DFT results

wurtzite aluminum nitride (P6_3mc), platinum substitutional on aluminum, charge +1, spin 1, about C3v symmetry, nucleus: N with 3 Al at 1.88 to 1.91 Å and 1 Pt at 2.05 Å, 2.05 Å from the atom with the most spin, mean of 3 alike; hybrid DFT (HSE06); smallest-magnitude principal value of the ¹⁴N hyperfine tensor: 0.81 MHz; intermediate-magnitude principal value of the ¹⁴N hyperfine tensor: 6.23 MHz; largest-magnitude principal value of the ¹⁴N hyperfine tensor: 17.9 MHz; core-polarization correction to the ¹⁴N Fermi-contact hyperfine coupling: -7.07 MHz
h-BN (P63/mmc), B on N's site, at the measured lattice, charge +1, spin 1/2, about C1 symmetry, nucleus: N with 3 B at 1.44 to 1.47 Å, 2.81 Å from the atom with the most spin; hybrid DFT (HSE06) (remark: the state is in doubt); smallest-magnitude principal value of the ¹⁴N hyperfine tensor: 6.29 MHz; intermediate-magnitude principal value of the ¹⁴N hyperfine tensor: 6.81 MHz; largest-magnitude principal value of the ¹⁴N hyperfine tensor: 14.0 MHz; core-polarization correction to the ¹⁴N Fermi-contact hyperfine coupling: -1.85 MHz
beta-silicon nitride, defect pair of an aluminum substitutional on silicon and a titanium substitutional on silicon, charge 0, spin 1/2, about C1 symmetry, nucleus: N with 2 Si at 1.77 Å and 1 Al at 1.90 Å, with the most spin; hybrid DFT (HSE06); smallest-magnitude principal value of the ¹⁴N hyperfine tensor: -9.50 MHz; intermediate-magnitude principal value of the ¹⁴N hyperfine tensor: -9.58 MHz; largest-magnitude principal value of the ¹⁴N hyperfine tensor: 92.6 MHz; core-polarization correction to the ¹⁴N Fermi-contact hyperfine coupling: -33.9 MHz
α-Al2O3 (R-3c), Ga on Al's site next to N on O's site, charge +2, spin 1/2, about C1 symmetry, nucleus: N with 1 O at 1.44 Å and 3 Al at 1.96 to 2.10 Å, part of the defect and with the most spin; hybrid DFT (HSE06); smallest-magnitude principal value of the ¹⁴N hyperfine tensor: -7.78 MHz; intermediate-magnitude principal value of the ¹⁴N hyperfine tensor: -8.51 MHz; largest-magnitude principal value of the ¹⁴N hyperfine tensor: 111 MHz; core-polarization correction to the ¹⁴N Fermi-contact hyperfine coupling: -39.3 MHz